Co2Ni4Si3 (Pnma, No. 62); r2SCAN; total magnetic moment per atom: 0.00 Bohr magnetons per atom
DyVO3 (Pnma, No. 62); r2SCAN+U (remark: 4f moments left out); total magnetic moment per atom: 0.00 Bohr magnetons per atom
Fe3VO6 (Ibca); r2SCAN+U (remark: the magnetic order is undecided); total magnetic moment per atom: 0.30 Bohr magnetons per atom
NbFe6Ga3Al2 (P2/m, No. 10); r2SCAN; total magnetic moment per atom: 0.00 Bohr magnetons per atom
LiZn2CoMn2O8 (C2221, No. 20); r2SCAN+U (remark: the magnetic order is undecided); total magnetic moment per atom: 0.43 Bohr magnetons per atom
SrMoO3 (C2/c, No. 15); r2SCAN; total magnetic moment per atom: 0.00 Bohr magnetons per atom
C6N4Se2Cl2 (P42/m, No. 84); r2SCAN+D4; total magnetic moment per atom: 0.00 Bohr magnetons per atom
Mg3WO6 (P21/c, No. 14); r2SCANh; total magnetic moment per atom: 0.00 Bohr magnetons per atom
V3MnC2 (Pc); r2SCAN; total magnetic moment per atom: 0.31 Bohr magnetons per atom
FeNbTe2 (Pmna, No. 53); PBEsol (remark: the magnetic order is undecided); total magnetic moment per atom: 0.41 Bohr magnetons per atom
Zn3In2N4 (R3m, No. 160); r2SCAN; total magnetic moment per atom: 0.00 Bohr magnetons per atom
CaAs2 (P21/m, No. 11); r2SCAN; total magnetic moment per atom: 0.00 Bohr magnetons per atom